DFT results

compound & space group & system & method & remark & result \\
\hline
Cu3Ni(111) & #221 & film thickness 8.2 Å & WC & - & average DOS within approximately ±0.2 eV of the Fermi level 0.518 states/eV per atom \\
SnSe2(110) & #122 & film thickness 22.3 Å & PBE+D3(BJ) & - & E_vac − E_VBM 6.12 eV \\
W2B & I4/mcm & (101) surface, 9.0 Å film & PW91 & - & average DOS within approximately ±0.2 eV of the Fermi level 0.569 states/eV per atom \\
TiNbC & #156 & - & DFT (PBE) & - & average DOS within approximately ±0.2 eV of the Fermi level 0.968 states/eV per atom; average electron speed at the Fermi level 2.621 10⁵ m/s \\
SnBi2Te4 & - & point defect I(Te) (6-fold site) in a sheet, 6.25% I-doped & DFT (PBE) & doubtful & E_vac − EF 4.12 eV \\
alpha-KHF2 & I4/mcm & (100) surface, 10.9 Å film & DFT-LDA & - & γ_surf 0.35 J/m^2 \\
CsRbO6Cl2 & #160 & - & LAK & - & electron effective mass m* 1.51 mₑ \\
HfGeO4 & #65 & - & HSE06@PBE & - & computed minimum direct energy gap 3.185 eV \\